Simulation summary

When ordered In0.4Al0.2Ga0.4P0.8As0.2 (Cm) is calculated with DFT-PBEsol, the volume is 22.6 Å^3/atom.
When CaAu2Zn5 (Immm) is calculated with DFT-PBEsol, the volume is 17.7 Å^3/atom.
We ran DFT-HSE06 on HfZrIr2W2 (Imm2) and found that its volume is 17.3 Å^3/atom.
When In2Ga2Al2N3AsP2 (P1) is calculated with PET-OMat-S (machine-learned potential), the volume is 17.5 Å^3/atom.